{"formula": "Mg2SeS", "sg": "P4/nmm", "case": "4 + 4 superlattice", "xc": "r2SCAN", "density [g/cm³]": 3.492, "mean distance to the nearest neighbour [Å]": 2.603, "lattice constant a [Å]": 3.775, "lattice constant c [Å]": 21.31, "mean distance from Se to its 6 nearest neighbours [Å]": 2.700, "mean distance from S to its 6 nearest neighbours [Å]": 2.636}
{"formula": "InGaAl2O6", "sg": "Pm", "case": "2 + 2 superlattice", "xc": "PBEsol", "formation energy [eV per atom]": -2.33}